First-principles data

ordered Sn0.75Ge0.25O2 (space group No. 3), under uniaxial strain of -1% in the [010] direction / DFT (PBEsol) / conduction-band effective mass 0.18 m_e
ordered In0.75Ga0.125Al0.125N (space group No. 156), (0001) biaxial strain, ε = -1.5% / MACE-MPA-0 (machine-learned potential) / strain-induced change in total energy 5.553 meV per atom / average in-plane stress (tensile positive) -4.091 GPa
Mn3AlC (space group No. 221) / r2SCAN meta-GGA (remark: doubtful) / volume 12.4 Å³/atom
W4Se7Te (space group Pm), +0.8% biaxial strain in the (001) plane / r2SCAN+D3(BJ) / volume 21.5 Å³/atom
delafossite CuAlO2 (space group R-3m) / HSE06 hybrid DFT / computed Eg^dir 3.998 eV
InGa2P2As (space group P3m1) / DFT (PBEsol) / harmonic mean of the directional hole effective masses 0.121 m_e
Cd3SSeTe (space group No. 156) / PBE+D3 / incompressibility 48 GPa
skutterudite RhSb3, (001) biaxial strain, ε = +2.4% / revTPSS / strain-induced change in total energy 18.04 meV per atom / average in-plane stress (tensile positive) 4.662 GPa